At the harmonic transition-state theory on r2SCAN+rVV10//rev-vdW-DF2 level, the dissociation step *Ru(CH3)(CO) → *Ru(CO) + *CH3 on the (0001) facet of Ru (remark: the same calculation in rev-vdW-DF2 missed its lab check on barriers) shows a log10 of the forward rate coefficient in s⁻¹ at 200 °C of 7.2, a log10 of the forward rate coefficient in s⁻¹ at 300 °C of 8.1, a log10 of the forward rate coefficient in s⁻¹ at 400 °C of 8.7 and a log10 k_b (s⁻¹ per site, unit coverages) at 300 °C of 8.4.

According to PBE0-D3(BJ) on r2SCAN+rVV10 geometries, the reaction Si-H + HF → Si-F + H2 of one molecule with one Si-H bond in hydrogenated a-SiCN containing 21 atom % H (Si46N32C26H28 supercell) (at one 1.49 Å bond picked as typical, with the attacked Si bonded to H at 1.49, N at 1.87, C at 1.88 and C at 1.98 Å, and the leaving H to 1 Si) (remark: barely checked against measurements; the glass is a bond-switching model; this glass's gap and easiest reactions may be those of defects; probably about 0.2 eV too low, to judge by coupled cluster on molecules) has a saddle-point energy (isolated molecule + pristine glass taken as zero) of 1.28 eV and an E_a (from the molecule's lowest state next to the bond) of 1.72 eV.

According to PBEsol on r2SCAN+rVV10 geometries, an M-phase (P21/c) Hf0.5Zr0.5O2 (111) film with 5 layers of metal ions and vacuum on both sides (Hf and Zr in alternate planes, with 4 H2O taken up on each face per 49 Å² cell) (remark: not checked against measurements) has an E_rel w.r.t. monoclinic P21/c bulk and H2O(g) at 0 K of -71.9 meV per cation.

According to r2SCAN+rVV10, monoclinic Hf0.5Zr0.5O2, space group P21/c, with Sn substituted on 18.8% of the cation sublattice (stress-free, one quasi-random Hf13Zr13Sn6O64 cell) (remark: not checked against measurements) has a bulk modulus K (VRH) of 186 GPa and a polycrystalline shear modulus in the Hill approximation of 76 GPa.

According to ωB97X-D3(BJ), gaseous AlO(OH)⁻ (doublet, anion of: hydroxooxoaluminium) has a net Hirshfeld charge on the Al atom of 0.10 e, a Hirshfeld partial charge on the terminal oxygen bound to the central aluminum of -0.74 e, a net Hirshfeld charge of the hydroxide ligand of -0.36 e, an integrated spin density on the Al atom (Hirshfeld partitioning) of 0.79, an unpaired spin population on the terminal O of the central Al from Hirshfeld analysis of 0.14 and an unpaired spin population on the hydroxyl ligand from Hirshfeld analysis of 0.07.

At the r2SCAN+rVV10 level, Hf0.5Zr0.5O2 in the orthorhombic Pbcn structure with 3.12% Ti substitution on the cation sublattice (stress-free, one quasi-random Zr16Hf15TiO64 cell) shows a V per cation of 36.46 Å³.

According to r2SCAN-D4/SMD//B3LYP-D4, the aqueous cleavage of the Si-N bond of SiH2(NH2)-NHSiH3 (a cluster model of hydrogen-rich nitride or polysilazane) by HF (3 further explicit waters, etchant at 1 mol/L, associative path) (remark: this method missed its lab check; probably overstates the barrier, as another protonated group would leave first; ωB97M-V's Si-N barriers are far below those from measured etch rates) has a Gibbs free energy barrier at 25 °C (largest rise from the reactants or any preceding minimum) of 49.6 kJ/mol and a log10 of the pseudo-first-order Eyring rate constant per bond in s⁻¹ at 25 °C and 1 mol/L etchant of 4.1.

According to PBE0-D3(BJ)//ωB97X-D3(BJ), the gas-phase dissociative electron attachment e⁻ + Sb(CF3) → Sb + CF3⁻ (remark: not checked against measurements) has a thermochemical threshold at 0 K of 0.50 eV.

At the transition-state theory on ωB97M-V//r2SCAN+rVV10 level, the reaction O-H* + Ru(EtCp)2 → O-Ru(EtCp)* + EtCpH (Ru(EtCp)2 = bis(ethylcyclopentadienyl)ruthenium) at a full inhibitor layer of benzotriazole (bound by benzotriazole + OH* → C6H4N3* + H2O; 2.1 per nm²) on OH-terminated amorphous SiO2 (4.1 OH nm⁻²) (1.45 nm² cell, gas at 10 Pa) (remark: not checked against measurements; an unconfirmed saddle; one patch of a glass that a learned potential made; the slab has a lower form; with estimated vibrations) shows an Arrhenius activation energy of the surface reaction starting from the adsorbed state at 250 °C of 2.76 eV, a log10[k(250 °C)/s⁻¹] for the adsorbed precursor state reacting of -15.6, a log10 of the rate constant of the reverse reaction in s⁻¹ at 250 °C of 4.9 and a log10 of the reactive sticking probability at 250 °C of -23.4.

At the r2SCAN+rVV10 level, (In, W) co-doped rutile TiO2 with 2 In and 1 W on Ti sites in 8 formula units (lowest arrangement found, stress-free, space group Imm2, the ideal rutile cell's axes a ≤ b) (remark: not checked against measurements) shows a lattice parameter along the a axis of 4.703 Å, a b-axis lattice constant of 4.703 Å, a c lattice parameter of 3.054 Å, a volume per formula unit of 33.74 Å³ and a maximum angular distortion of the unit cell from 90° of 2.3 °.

According to rev-vdW-DF2, the reaction SiFCH3* → CH3* + SiF* on Ru/Si-terminated CsCl-type RuSi(110) has a r(C···Si) of the scissile bond in the transition structure of 2.22 Å, an imaginary frequency of the transition state (magnitude, rigid slab) of 206 cm⁻¹, a net charge on the adsorbate at the saddle point (Bader partitioning) of 0.04 e and a zero-point energy contribution to the forward activation barrier of -0.03 eV.

According to DD-RSH-CAM, substitutional Al on the Ge site in zincblende GeSi (remark: this method missed its lab check) has a maximum stable charge state of 0.00 e and a minimum stable charge state of -1 e.